- Fr2PdH6 [Fm-3m, #225], neutral vacant H site, 36-atom host supercell, chemical potentials taken from the elemental phases: r2SCAN+D3(BJ) formation energy 0.92 eV
- ordered PbSe0.5Te0.5 [P4/nmm, #129], neutral vacant Te site, 32-atom host supercell, chemical potentials taken from the elemental phases: SevenNet-l3i5 (machine-learned potential) formation energy 1.54 eV
- LaAl3Si [I4mm, #107], neutral Al antisite on the Si site, 25-atom host supercell, chemical potentials taken from the elemental phases: MACE-MPA-0 (machine-learned potential) formation energy -0.07 eV
- Rb2AgCuBr4Cl2 [I4/mmm, #139], neutral H interstitial defect, 40-atom host supercell, chemical potentials taken from the elemental phases: r2SCAN+D3(BJ)-ATM (remark: doubtful) formation energy 0.19 eV
- Au3Al2 [R-3m], neutral Al-on-Au antisite (12-fold site), 35-atom cell, Au-rich: HSE06 hybrid DFT (remark: doubtful: it includes the strain energy of another functional's geometry) formation energy 0.59 eV
- Mo3ReS4Se4 [Imm2], neutral Mo vacancy (next to 3 S and 3 Se), 24-atom cell, from the pure elements: MACE-MPA-0 (machine-learned potential) (remark: doubtful: it includes the strain energy of another functional's geometry) formation energy 4.69 eV
- In2HfSe3 [P2_1/m, #11], neutral interstitial Hf, 48-atom host supercell, chemical potentials taken from the elemental phases: DFT-LDA (remark: doubtful: it includes the strain energy of another functional's geometry) formation energy 0.66 eV
- PbCd5S3Te3 [Cm, #8], neutral Pb antisite on the Cd site (site 4 of 5), 36-atom host supercell, chemical potentials taken from the elemental phases: HSE06 hybrid DFT (remark: doubtful: it includes the strain energy of another functional's geometry) formation energy 0.79 eV
- Ta2CuAl5 [P4/mmm, #123], neutral vacant Al site (next to 8 Al and 4 Ta), 32-atom host supercell, chemical potentials taken from the elemental phases: r2SCAN+SOC formation energy 3.09 eV
- MgAgSn [I4/mmm, #139], neutral vacant Sn site, 30-atom host supercell, chemical potentials taken from the elemental phases: DFT (PBEsol) formation energy 0.86 eV
- Nb6PtAl [Pm-3, #200], neutral Nb antisite on the Al site, 32-atom host supercell, chemical potentials taken from the elemental phases: HSE06 hybrid DFT (remark: doubtful: it includes the strain energy of another functional's geometry) formation energy 0.51 eV
- AgAt [F-43m], neutral Ag vacancy, 32-atom cell, At-rich: PET-MAD-S 1.6 (machine-learned potential) formation energy -0.75 eV
- Mg5Y [R32, #155], neutral vacant Y site, Mg-rich limit, 24-atom supercell: DFT-LDA (remark: doubtful: it includes the strain energy of another functional's geometry) formation energy 0.93 eV
- ZrCoZn4 [Pmma, #51], neutral vacant Zn site (next to 2 Co), 24-atom host supercell, chemical potentials taken from the elemental phases: r2SCAN+rVV10 formation energy 1.35 eV
- Na2HgBr4 [Cmmm, #65], neutral interstitial Hg, 28-atom host supercell, chemical potentials taken from the elemental phases: HSE06 hybrid DFT (remark: doubtful: it includes the strain energy of another functional's geometry) formation energy 0.75 eV
- CaScSb [P4/nmm, #129], neutral Sc antisite on the Ca site, 24-atom host supercell, chemical potentials taken from the elemental phases: r2SCAN meta-GGA formation energy 0.42 eV
- SrCa5Zn6 [C2/m, #12], neutral vacant Zn site (next to 7 Ca, 1 Sr and 6 Zn), 36-atom host supercell, chemical potentials taken from the elemental phases: rev-vdW-DF2 (remark: doubtful: it includes the strain energy of another functional's geometry) formation energy 0.85 eV
- Fe3PtNi4 [I4/mmm, #139], neutral Ni antisite on the Pt site, 32-atom host supercell, chemical potentials taken from the elemental phases: DFT (PBEsol) formation energy 0.33 eV
- WCo2Ni [I-4m2], neutral Co-on-W antisite, 36-atom cell, from the pure elements: DFT (PBEsol) formation energy 0.80 eV
- Zr4AuGa [P4/mcc], neutral Au interstitial, 24-atom cell, from the pure elements: r2SCAN meta-GGA formation energy 1.92 eV
- Ba8Rh3Ag [R-3m, #166], neutral Ag antisite on the Rh site, 24-atom host supercell, chemical potentials taken from the elemental phases: SevenNet-l3i5 (machine-learned potential) (remark: doubtful: it relaxed to a cell whose proportions differ from the given one's by over 8%) formation energy 0.27 eV
- CaMg5Y4 [P4/mmm, #123], neutral vacant Y site (8-fold site), 40-atom host supercell, chemical potentials taken from the elemental phases: HSE06 hybrid DFT (remark: doubtful: it includes the strain energy of another functional's geometry) formation energy 1.95 eV
- stannite MgCu2SnSe4, neutral vacant Sn site, 32-atom host supercell, chemical potentials taken from the elemental phases: r2SCAN meta-GGA formation energy 3.44 eV
- Sc2Co3Pt [R-3m, #166], neutral Pt antisite on the Co site, 24-atom host supercell, chemical potentials taken from the elemental phases: MACE-MPA-0 (machine-learned potential) formation energy -1.00 eV
- half-Heusler YPdBi [F-43m], neutral Bi vacancy, 24-atom cell, from the pure elements: r2SCAN+D3(BJ)-ATM formation energy 4.00 eV
- RbVOBr4 [C2, #5], neutral vacant O site, 28-atom host supercell, chemical potentials taken from the elemental phases: r2SCAN+D3(BJ) formation energy 2.16 eV
- Cu2HfSSe2 [P-1, #2], neutral vacant S site, 24-atom host supercell, chemical potentials taken from the elemental phases: DFT (PBEsol) formation energy 3.91 eV
- ordered Cd0.5Zn0.5S0.875Te0.125 [Pm, #6], neutral vacant Cd site (site 4 of 4), 32-atom host supercell, chemical potentials taken from the elemental phases: PET-OMat-S (machine-learned potential) formation energy 2.90 eV
- Sr2Au [Pnnm, #58], neutral vacant Sr site, Au-rich limit, 24-atom supercell: PET-MAD-S 1.6 (machine-learned potential) formation energy 1.11 eV
- Mg2Al2Se3Te2 [P-3m1], neutral Mg-on-Al antisite, 63-atom cell, from the pure elements: rVV10 formation energy 0.31 eV
- Mg2Zn2Se3Te [Cm], neutral Mg vacancy (site 1 of 2), 32-atom cell, from the pure elements: r2SCAN meta-GGA formation energy 4.83 eV
- HfPt6Cu [P4/mmm, #123], neutral Cu antisite on the Pt site (next to 4 Hf and 8 Pt), 32-atom host supercell, chemical potentials taken from the elemental phases: r2SCAN meta-GGA formation energy 0.54 eV